Calculated properties

compound; space group; system; method; result
magnetite (Fe3O4); Fd-3m; Pb substituting for Fe (4-fold site), 4.17% Pb; r2SCAN meta-GGA; "lattice constant a 8.522 Å; mean distance from the doped site to its 4 nearest neighbours 2.266 Å; change in volume per atom 2.556 %"
CaSn4Se6; -; (100) film, about 9 Å thick (on the ordered crystal's own axes), with S for the outermost Se; HSEsol; density of states within about 0.2 eV of the Fermi level 0.377 states/eV per atom